gaseous H3PO4⁺, doublet, cation of: phosphoric acid; ωB97X-D3(BJ); zero-point energy 1.299 eV; lowest harmonic wavenumber 187 cm-1; highest harmonic wavenumber 3788 cm-1
W (110), bare, reaction [C2H5O]* + Mo(CO)6 → [C2H5O]Mo(CO)5* + CO at a full inhibitor layer of ethanol (bound by EtOH → C2H5O* + ½ H2; 6.7 per nm²), 1.48 nm² cell, gas at 10 Pa; transition-state theory on optB88-vdW//r2SCAN+rVV10 (remark: not checked against measurements; from a constrained structure, not a true saddle; with estimated vibrations); log10 of the rate constant of the reaction from the adsorbed state in s⁻¹ (250 °C) -37.0
rutile cell of 12 TiO₂ formula units with 2 Ti replaced with B and 1 O atom removed, lowest arrangement found, stress-free, space group P1, the ideal rutile cell's axes a ≤ b; GGA-PBEsol (remark: not checked against measurements; the rutile cell is partly reconstructed; the rutile cell can't hold a distortion that may lower it; the cell is polar, so this may be a frozen ferroelectric's response; undoped rutile TiO2 comes out much too soft; includes local shifts around the defects); ionic polarization from formal charges 22.5 μC/cm²
bare Si(100), with buckled dimers (p(2×2)), N atom (in N2, which has no bond to the surface; bonded to N; one of 2 alike) of reacted N2O (split into N2 (with no bond to the surface) and O (on Si)), coverage 0.85 per nm²; r2SCAN ΔSCF on r2SCAN+rVV10 geometries (remark: not checked against measurements; other products may be lower); initial-state part of the N 1s shift (relative to N bonded to N in gaseous N2O) 0.70 eV
a shorted capacitor of polar (Pca21) ZrO2 (001) between W(110) electrodes, 8 cation planes thick, bcc W strained to fit the film, abrupt single-domain model, polarization counted from cubic fluorite; r2SCAN+rVV10 (remark: the same calculation in HSE06 missed its lab check); electron barrier (interface that the polarization points away from) 1.66 eV; electron barrier (interface that the polarization points toward) 1.79 eV; hole barrier (interface that the polarization points away from) 2.76 eV; hole barrier (interface that the polarization points toward) 2.63 eV
amorphous Ga-Zn-O with Ga:Zn = 5:1, H atom (no metal; nearest O at 2.75 and 2.83 Å; H at 0.746 Å) at an O vacancy holding two H (charge +1; as H2; the missing O was bonded to 3 Ga; nearest metals Ga at 1.7 Å, Ga at 2.6 Å, Ga at 2.8 Å, Ga at 2.9 Å and Ga at 3.4 Å); r²SCAN (remark: not checked against measurements; a learned potential made the glass; this form is never the stable one in HSE06); isotropic ¹H hyperfine coupling 3.3 MHz; principal ¹H hyperfine value (smallest in size) 0.4 MHz; principal ¹H hyperfine value (middle in size) 1.6 MHz; principal ¹H hyperfine value (largest in size) 7.8 MHz
V_O near the a-Al₂O₃/a-InGaZn₄O₇ interface, 0.2 Å into the amorphous Al2O3 from interface 1, at a site bonded to 1 Al + 1 Ga + 2 Zn; TASK (remark: one site in one model; shallow levels aren't counted; a nearby site is lower; a lower state of another sort isn't counted; a lower structure may be missing); stable charge with the Fermi level at the VBM of amorphous InGaZn4O7 2 e; stable charge with the Fermi level at the CBM of amorphous InGaZn4O7 0.00 e
β-trisilicon tetranitride, C-for-N substitution, charge 0, spin 1/2, on the N site with 3 Si at a mean 1.73 Å, about C3h symmetry, nucleus: N with 3 Si at 1.73 to 1.74 Å, 2.88 Å from the atom with the most spin, mean of 6 alike; PBEsol on HSE06 geometries; isotropic ¹⁴N hyperfine coupling a 1.84 MHz; axial ¹⁴N hyperfine coupling b (A∥ = a + 2b) 0.88 MHz; quadrupole coupling eQVzz/h of ¹⁴N -2.13 MHz; net spin on the atom (in its Voronoi cell) 0.014 electrons
amorphous AlF₃, reaction Al* + 3 F* + 3 C2H6(g) → Al vacancy + Al(C2H5)3(g) + 3 HF(g) at a top Al atom (originally bonded to 5 F), 1.39 nm² cell; r2SCAN+rVV10 (remark: this method missed its lab check on which materials etch; one site of one small amorphous model); overall reaction energy per atom removed 10.66 eV
bare TiN (100) substrate, O atom (in MoO2; bonded to Mo, and to Ti of the surface; one of 2 alike) of the adsorbed product of the step MoO2Cl* → MoO2* + Cl* (earlier: MoO2Cl2 dissociates at its bond to Cl), coverage 0.86 per nm²; RPBE ΔSCF on r2SCAN+rVV10 geometries (remark: its lab check passed, but had no case like this; the product may have lower forms); core-level O 1s binding energy (from the Fermi level, calibrated to one measured line) 529.70 eV
Ag at the [001] Σ13 (320) symmetric tilt grain boundary in fcc Cu, most stable site, one solute atom per 0.69 nm²; r²SCAN; shortest Ag-Cu distance from the solute 2.70 Å; Bader charge of the Ag solute -0.09 e; Voronoi volume of the Ag solute 14.3 Å³
gaseous BMe2(OtBu), name: (tert-butoxy)dimethylborane; ωB97M-V without VV10//ωB97X-D3(BJ) (remark: not checked against measurements); mean static electronic polarizability 14.1 Å³
zinc-blende AlAs [F-43m], H on As's site, neutral, H relaxed off the site, like an interstitial beside a vacancy, 1e20 defects/cm³; r2SCAN + T-matrix and Boltzmann transport (remark: this method missed its lab check); lattice thermal conductivity at 200 K 36.0 W/(m K); lattice thermal conductivity at 400 K 22.6 W/(m K); lattice thermal conductivity at 600 K 17.2 W/(m K)
(101̄4)-oriented CoCl₂ surface, reaction Co* + Cl* + HCOOH(g) → Co(HCOO)* + HCl(g) at a top Co atom (originally bonded to 5 Cl), 1.49 nm² cell; r2SCAN+rVV10 (remark: not checked against measurements); reaction energy of the ligand's uptake 0.15 eV
conversion of adsorbed CCHCHO and adsorbed oxygen into adsorbed CCHCO and adsorbed OH on Ru(0001); r2SCAN+rVV10//rev-vdW-DF2 (remark: the same calculation in rev-vdW-DF2 missed its lab check); activation barrier from the separately adsorbed reactants 1.72 eV
gas-phase reaction Ru(cyclo[CHCHCHCHN])(EtCp) + Si(OH)4 → Ru(cyclo[CHCHCHCHN])(OSi(OH)3) + EtCpH, second reactant: a molecular model of a silanol, in a model with no Si-H; surface modeled: silica; EtCpH: 1-ethylcyclopentadiene; transition-state theory with Eckart tunneling on ωB97M-V//ωB97X-D3(BJ) (remark: not checked against measurements); log10 of the reaction probability per collision (100 °C, high-pressure limit) -31.8; log10 of the reaction probability per collision (200 °C, high-pressure limit) -26.2; log10 of the reaction probability per collision (300 °C, high-pressure limit) -22.8; log10 of the reaction probability per collision (400 °C, high-pressure limit) -20.4
adsorbate-free AlN(101̄0), etch step Br2(g) → Br (on 1 Al and 1 N) + Br (on 1 Al) (Br2 breaking its Br-Br bond), 0.93 nm² cell; transition-state theory on r2SCAN+rVV10 (remark: not checked against measurements; a lower path may exist); log10 of the rate constant of crossing the barrier in s⁻¹ (from the adsorbed state, 25 °C) 11.0; log10 of the rate constant of crossing the barrier in s⁻¹ (from the adsorbed state, 250 °C) 11.6; log10 of the rate constant of crossing the barrier in s⁻¹ (from the adsorbed state, 600 °C) 11.9
AlH₂(Me-amd) fragment at the Al/Co-terminated CoAl (110) surface, Me-amd: N,N'-dimethylacetamidinate; detailed balance with unit sticking on RPBE//rev-vdW-DF2 (remark: the same calculation in rev-vdW-DF2 missed its lab check on binding energies); log10 of the desorption rate constant in s⁻¹ (200 °C) -11.7; log10 of the desorption rate constant in s⁻¹ (300 °C) -6.7; log10 of the desorption rate constant in s⁻¹ (400 °C) -3.1
conversion of adsorbed RhCl₃ and adsorbed silicon into adsorbed RhCl₂ and adsorbed SiCl on Rh(111); harmonic transition-state theory on rev-vdW-DF2 (remark: this method missed its lab check on barriers; the barrier may be too low, as DFT didn't follow the whole path); log10 of the forward rate constant in s⁻¹ (200 °C, per site at unit coverages) 9.7; log10 of the forward rate constant in s⁻¹ (300 °C, per site at unit coverages) 10.1; log10 of the forward rate constant in s⁻¹ (400 °C, per site at unit coverages) 10.4; log10 of the backward rate constant in s⁻¹ (300 °C, per site at unit coverages) 7.1
ordered Hf₀.₅Zr₀.₅O₂ [P2₁], Ge-for-Hf substitution, an ordered alloy; r2SCAN with HSE06 band edges + a polaron self-interaction correction (remark: the carriers may be the host's own; a charge may not be stable; the host's gap may be too narrow; the carriers probably lie mostly on the host's atoms); transition level above valence band (+2/+1) 0.72 eV; transition level below conduction band (+2/+1) 4.99 eV
Al₃Sc (scandium trialuminide) [Pm3̄m], substitutional S (S_Sc) in the off-centre configuration; r²SCAN; relaxation volume (216-site supercell) 6.6 Å³; distance from the defect atom to the nearest Al atom 2.35 Å; displacement of the S defect atom from the center of its site 1.25 Å; Bader charge of the S defect atom -2.08 e
methylated a-SiO₂ representing SiOCH, with surface densities of 2.8 nm⁻² for Si-CH₃ and 1.4 nm⁻² for OH, reaction BuCCH → C6H9* + H* (by C-H scission, opening one of the surface's Si-O bonds; BuCCH = 1-hexyne), 1.45 nm² cell, gas at 10 Pa; transition-state theory on rev-vdW-DF2//r2SCAN+rVV10 (remark: this method missed its lab check on sticking probabilities; one patch of a glass that a learned potential made; the slab may have a lower form; with estimated vibrations); log10 of the rate constant of the reaction from the adsorbed state in s⁻¹ (250 °C) -9.4
gas-phase dissociative ionization e⁻ + MoMe → Mo + CH3⁺ + 2 e⁻; ωB97M-V//ωB97X-D3(BJ) (remark: not checked against measurements); thermochemical threshold energy at 0 K 11.81 eV
amorphous In2O3, O atom (bonded to 4 In; to 3 In without the defect; 3.51 Å from the defect) at interstitial H (charge -1; as a hydroxyl; nearest metals In at 2.7 Å, In at 2.9 Å, In at 2.9 Å, In at 3.0 Å and In at 3.2 Å); r²SCAN (remark: such values missed their lab check; a learned potential made the glass; the structure isn't a minimum in HSE06; it may ionize in a larger cell; metals trap two of the electrons, and in HSE06 such forms are almost never as stable as charge +1; includes a lasting rearrangement of the glass); quadrupole coupling C_Q of ¹⁷O -3.12 MHz; field-gradient asymmetry η 0.60
zinc-blende AlP [F-43m], Ti on Al's site, charge +1, no free-carrier scattering, 1e20 defects/cm³; PBEsol (partly with r2SCAN force constants) + T-matrix and Boltzmann transport (remark: the same calculation in r2SCAN missed its lab check on dopants that give free carriers); lattice thermal conductivity at 300 K (with only the defect's mass change) 69.5 W/(m K)
4H-SiC(0001), with one H on each top Si atom, after adsorbing 4.1 HCl per nm², 0.98 nm² cell; RPBE//r2SCAN+rVV10 (remark: a rebuilt layer, which a real surface needn't reach; on the hexagonally stacked one of this polytype's two terraces; r2SCAN+rVV10 missed its lab check on level shifts); shift of the vacuum level from the unmodified surface (against the potential deep in the slab) 0.46 eV
the reaction CH* → C* + H* on Al-terminated Al3Ti(110); rev-vdW-DF2 (remark: this method missed its lab check); activation barrier from the adsorbed reactant 1.22 eV
clean AlN(112̄0) surface, reaction Ga (adatom) + Al (top layer) → Ga (top layer) + Al (adatom) (incorporation of an adatom), 1.07 nm² cell; RPBE//r2SCAN+rVV10 (remark: not checked against measurements; includes a rearrangement of the surface); incorporation energy (negative if favourable) 1.74 eV
gas-phase reaction SiPh(OMe)3 + HF → SiF(OMe)3 + C6H6; transition-state theory on ωB97M(2)//PBE0-D3(BJ) (remark: not checked against measurements; the barrier from the reactants' complex may be much higher); log10 of the rate per molecule in s⁻¹ under 100 Pa of the co-reactant (200 °C) -12.1; log10 of the rate per molecule in s⁻¹ under 100 Pa of the co-reactant (300 °C) -9.6; log10 of the rate per molecule in s⁻¹ under 100 Pa of the co-reactant (400 °C) -7.8
amorphous Ta2O5 with 4.7 OH per nm², reaction O-[C5H13O2Si]* + MoO2Cl2 → O-MoO2Cl* + [C5H13O2Si]Cl at a full inhibitor layer of trimethoxy(propyl)silane (bound by Si(nPr)(OMe)3 + H* → SiC5H13O2* + CH4O; 1.6 per nm²), less one molecule per cell,, 1.27 nm² cell, gas at 10 Pa; transition-state theory on rev-vdW-DF2//r2SCAN+rVV10 (remark: not checked against measurements; an unconfirmed saddle; one patch of a glass that a learned potential made; the slab has a lower form; with estimated vibrations); log10 of the rate constant of the reaction from the adsorbed state in s⁻¹ (400 °C) -1.9
zinc-blende BP [F-43m], Ta on B's site, charge +2, Ta relaxed off the site, no free-carrier scattering, 1e20 defects/cm³; r2SCAN + T-matrix and Boltzmann transport (remark: this method missed its lab check on dopants that give free carriers); mean phonon-defect scattering rate from the mass change alone (1.5 THz) 1.4 ns⁻¹; mean phonon-defect scattering rate from the mass change alone (2 THz) 6.4 ns⁻¹; mean phonon-defect scattering rate from the mass change alone (3 THz) 140 ns⁻¹; mean phonon-defect scattering rate from the mass change alone (4 THz) 690 ns⁻¹; mean phonon-defect scattering rate from the mass change alone (6 THz) 79 ns⁻¹; mean phonon-defect scattering rate from the mass change alone (8 THz) 70 ns⁻¹
PtAg₃ [Pm3̄m], r2SCAN structure; PBEsol + Boltzmann transport with a constant mean free path (remark: the same calculation in r2SCAN missed its lab check); ordinary weak-field Hall coefficient at 295 K (negative if electron-like) -0.698 ×10⁻¹⁰ m³/C